{"formula": "GeIn2Te4", "case": "free-standing 2D crystal, in-plane strain: +0.75%, biaxial", "xc": "DFT-PBEsol", "vacuum work function [eV]": 5.21}